{"formula": "MgMnTe2", "sg": "#115", "case": "-1.2% strain applied along the [001] axis", "xc": "GGA-PBE", "computed band gap [eV]": 1.7}